Formula & System & Method & Remark & Result \\
\hline
Si-doped antipolar orthorhombic Pbca ZrO$_2$ with 3.12% of the cation sites occupied by Si & no applied stress, one SQS realization with cell contents Zr$_{31}$SiO$_{64}$ & PBEsol & not checked against measurements & relative energy (polar Pca2_1 phase = 0) 2.0 meV per formula unit \\
Si(111), with one H on each top Si atom & ordered monolayer of the alkene C6H12 (Si-H* + R-CH=CH2 → Si-CH2CH2R*, R = butyl), 3.91 molecules per nm², 2 per cell & rev-vdW-DF2 & - & no. of gauche bonds in tails 0 per cell; average number of bonds to the surface 1 per molecule; average C–Si bond length (molecule–surface) 1.92 Å \\
Si-substituted ZrO$_2$ (monoclinic, P21/c) with a Si cation fraction of 6.25% & lattice-matched to the polar phase's (001) plane under +2% biaxial strain, own minimum-energy orientation, cation disorder from a single Zr$_{30}$Si$_2$O$_{64}$ SQS & r²SCAN & not checked against measurements & tr(ε^S)/3 (static, relative) 19.5; clamped static ε$_⊥$ with the long axis and the twofold axis in-plane 21.5; orientationally averaged ε$_∞$ 4.74; smallest principal component of the clamped static dielectric tensor 16.7; intermediate principal value of the clamped static dielectric tensor 20.0; maximum principal value of the clamped static dielectric tensor (constant strain) 21.7 \\
surface reaction CH$_3$C(CH$_3$)O_ads → CH$_3$C(CH$_2$)O_ads + H_ads on single-crystal Mo(110) & - & rev-vdW-DF2 & this method missed its lab check & activation energy (E$_a$) relative to the adsorbed reactant state 0.42 eV; transition-state energy referenced to the vapor-phase reactant -1.49 eV \\
gas-phase dissociation HfCp2F2⁺ → HfCpF2⁺ + Cp & - & ωB97M-V//ωB97X-D3(BJ) & not checked against measurements & fragmentation energy at 0 K 2.35 eV \\
non-crystalline HfO$_2$ with 6.7 surface OH groups per square nanometer & reaction O-H* + MoO2Cl2 → O-MoO2Cl* + HCl at a full inhibitor layer of ethanol (bound by EtOH + OH* → C2H5O* + H2O; 5.9 per nm²), 1.19 nm² supercell, gas pressure 10 Pa & transition-state theory on r²SCAN+rVV10 & not checked against measurements; a surface atom is drawn up, over an unknown barrier; from a constrained structure, not a true saddle; one patch of a glass that a learned potential made; the true top may be higher; with estimated vibrations & log10 of the attempt frequency for reaction from the adsorbed state in s⁻¹ at 400 °C 11.7; base-10 logarithm of the unimolecular rate constant from the adsorbed state in s⁻¹ at 400 °C 4.8 \\
hydroxyl-terminated α-Al$_2$O$_3$(0001) at a bridging OH coverage of 15.3 nm⁻² & surface O atom (bonded to H and 2 Al, and to Hf of the adsorbate; donating 2 H bonds to O; level with the adsorbate-free surface's top heavy atom; O-Al 1.86 to 2.09 Å, O-adsorbate Hf 2.25 Å) beside the adsorbed product of the step O-H* + HfI4 → O-HfI3* + HI, at a coverage of 0.73/nm² & PBEsol ΔSCF on r²SCAN+rVV10 geometries & its lab check passed, but had no case like this; the product may have lower forms & O 1s core ionization energy (relative to the vacuum level of the surface with no adsorbate, calibrated using one experimental peak) 535.91 eV; O 1s CLS relative to the substrate component 1.57 eV \\
oxygen in-diffusion at Rh(100) & weakest-bound of 6 O adatoms per supercell (10.4 atoms/nm²), from its preferred subsurface site in the top 2.15 Å to its preferred site 2.15 to 4.3 Å below the surface, others still adsorbed & rev-vdW-DF2 & not checked against measurements; the layer reconstructs the surface, and other reconstructions may be lower & overall activation energy (no ZPE) 2.48 eV; shift in activation energy due to zero-point vibrations -0.03 eV; prefactor of the rate constant at 300 °C 8e+12 s⁻¹ \\